Calculated properties

| Compound | Method | Remark | Result |
|---|---|---|---|
| Ti(0001)/CuSbS2(001) junction | r2SCAN+rVV10 | this method failed a lab check: work of separation | interfacial work of separation 3.44 J m-2 |
| YScO3(110)/WS2(0001) junction | r2SCAN+rVV10 | - | interfacial work of separation 0.39 J m-2; d_min (film–substrate) 2.99 Å; interfacial dipole energy -0.16 eV |
| HoRh(110)/InBi(001) junction | r2SCAN+rVV10 | - | interfacial work of separation 1.43 J m-2; d_min (film–substrate) 2.67 Å; Φ(HoRh) − Φ(InBi) -0.63 eV |
| Ca3SiO(100)/TlSbTe2(10-14) junction | r2SCAN+rVV10 | - | interfacial work of separation 1.04 J m-2; d_min (film–substrate) 2.56 Å; interfacial dipole energy -1.84 eV |
| SrTl(110)/PbTe(110) junction | r2SCAN+rVV10 | this method failed a lab check: work of separation | interfacial work of separation 0.94 J m-2 |
| ScPt(110)/CrSb(10-10) junction | r2SCAN+rVV10 | - | interfacial work of separation 2.13 J m-2; d_min (film–substrate) 2.65 Å; Φ(ScPt) − Φ(CrSb) -1.30 eV |
| two-layer HfSe3 slab | r2SCAN+rVV10 | this method failed a lab check: work of separation | work of adhesion 0.331 J m-2 |
| Nb(110) on HfO2(111) (baddeleyite structure) | r2SCAN+rVV10 | this method failed a lab check: a work of adhesion's change between two substrates | interfacial work of separation 2.09 J m-2; metal–substrate work of adhesion W_a (not exceeding 2σ_metal) 2.09 J m-2; equilibrium wetting angle θ_eq 99 deg |
| cubic ZrO2(110)/CuCrO2(1-102) junction | r2SCAN+rVV10 | - | interfacial work of separation 1.46 J m-2; d_min (film–substrate) 1.89 Å; interfacial dipole energy -1.34 eV |
| ZnGeAs2(100)/SiO2(001) [I-42d] junction | r2SCAN+rVV10 | - | interfacial work of separation 0.95 J m-2; d_min (film–substrate) 1.91 Å; interfacial dipole energy -1.97 eV |
| Ti2AlN(0001)/BaHI(001) junction | r2SCAN+rVV10 | this method failed a lab check: work of separation | interfacial work of separation 0.94 J m-2 |
| Pnma Bi2S3(100) on P4/nmm LaOF(100) | r2SCAN+rVV10 | - | interfacial work of separation 0.58 J m-2; d_min (film–substrate) 2.31 Å; interfacial dipole energy 1.33 eV |
| Ta5Ge3(101)/AgCoO2(0001) junction | r2SCAN+rVV10 | this method failed a lab check: work of separation | interfacial work of separation 3.31 J m-2 |
| R-3m NaScO2(0001) on R-3m SrCN2(01-12) | r2SCAN+rVV10 | - | interfacial work of separation 0.77 J m-2; d_min (film–substrate) 2.32 Å; interfacial dipole energy -2.39 eV |
| P4/nmm ThOS(001) on P63mc CdS(10-10) | r2SCAN+rVV10 | - | interfacial work of separation 0.60 J m-2; d_min (film–substrate) 2.67 Å; interfacial dipole energy -0.09 eV |
| AlInP2(100) [zincblende (110)]/PbBi2S4(001) junction | r2SCAN+rVV10 | - | interfacial work of separation 0.99 J m-2; d_min (film–substrate) 2.28 Å; interfacial dipole energy -0.35 eV |
| KLaTe2(10-14)/InP(110) junction | r2SCAN+rVV10 | - | interfacial work of separation 0.39 J m-2; d_min (film–substrate) 2.52 Å; interfacial dipole energy -0.89 eV |
| Mg2Sn(111)/InGaAs2(100) [zincblende (110)] junction | r2SCAN+rVV10 | - | interfacial work of separation 0.77 J m-2; d_min (film–substrate) 2.55 Å; interfacial dipole energy -1.16 eV |
| CuBr(110)/AlGaAs2(100) [zincblende (110)] junction | r2SCAN+rVV10 | - | interfacial work of separation 1.07 J m-2; closest approach of atoms across the junction 2.29 Å; dipole at the interface -0.26 eV |
| ZnTiO3(10-14)/Ba3SiO5(112) junction | r2SCAN+rVV10 | - | interfacial work of separation 0.77 J m-2; d_min (film–substrate) 1.81 Å; interfacial dipole energy 1.73 eV |
| MgAg(110)/CaTiSiO5(100) junction | r2SCAN+rVV10 | this method failed a lab check: work of separation | interfacial work of separation 0.90 J m-2 |
| Cr2AlC(10-10)/cubic GeTe(100) junction | r2SCAN+rVV10 | this method failed a lab check: work of separation | interfacial work of separation 0.93 J m-2 |
| Ti2GaN(0001)/WC(10-11) junction | r2SCAN+rVV10 | - | interfacial work of separation 5.10 J m-2; d_min (film–substrate) 2.32 Å; Φ(Ti2GaN) − Φ(WC) 0.67 eV |
| zinc-blende BN(110)/SrBi2O4(100) junction | r2SCAN+rVV10 | - | interfacial work of separation 0.65 J m-2; d_min (film–substrate) 1.54 Å; interfacial dipole energy 2.29 eV |
| TiRu(110)/Ta2C(0001) junction | r2SCAN+rVV10 | - | interfacial work of separation 5.49 J m-2; d_min (film–substrate) 2.66 Å; Φ(TiRu) − Φ(Ta2C) -0.44 eV |
| cubic LaAlO3(110)/Gd3BiO3(20-1) junction | r2SCAN+rVV10 | - | interfacial work of separation 1.87 J m-2; d_min (film–substrate) 2.17 Å; interfacial dipole energy -1.59 eV |
| F-43m ScPdSb(110) on Pnma NdScO3(100) | r2SCAN+rVV10 | - | interfacial work of separation 1.25 J m-2; d_min (film–substrate) 1.95 Å; interfacial dipole energy 0.80 eV |
| polar orthorhombic ZrO2(100)/BaS3(001) junction | r2SCAN+rVV10 | - | interfacial work of separation 0.54 J m-2; d_min (film–substrate) 2.75 Å; interfacial dipole energy 0.06 eV |
| Li3TaO4(001)/BaMg2Bi2(0001) junction | r2SCAN+rVV10 | - | interfacial work of separation 0.87 J m-2; d_min (film–substrate) 2.02 Å; interfacial dipole energy -0.75 eV |
| ZnSe(100)/ZnSb(100) junction | r2SCAN+rVV10 | - | interfacial work of separation 1.12 J m-2; d_min (film–substrate) 2.45 Å; interfacial dipole energy 1.12 eV |
| t-ZrO2(100)/SrMnO3(100) junction | r2SCAN+rVV10 | - | interfacial work of separation 2.22 J m-2; d_min (film–substrate) 1.91 Å; interfacial dipole energy -1.59 eV |
| Fm-3m ErSb(100) on Fm-3m Rb2TeCl6(100) | r2SCAN+rVV10 | this method failed a lab check: work of separation | interfacial work of separation 0.33 J m-2 |